DFT results

Q: What does r²SCAN ΔSCF on r²SCAN+rVV10 geometries give for a surface Ru atom (bonded to 9 Ru, and to N of the adsorbate; 1.1 Å below the adsorbate-free surface's top heavy atom; one of 2 alike) beside intact adsorbed Hf(NMe2)4 on O(2×2)/Ru(0001) surface with hcp-site O at 1/4 ML coverage (adsorbed at an areal density of 0.99/nm²) (remark: its lab check passed, but had no case like this)?
A: The Fermi-referenced Ru 3d5/2 XPS binding energy calibrated to a single measured peak is 279.67 eV, the Ru 3d5/2 BE shift from the substrate signal is -0.33 eV, the initial-state part of BE(Ru 3d5/2) − BE(substrate Ru 3d5/2) is -0.27 eV and the final-state contribution to the Ru 3d5/2 core-level shift relative to the substrate peak is -0.06 eV.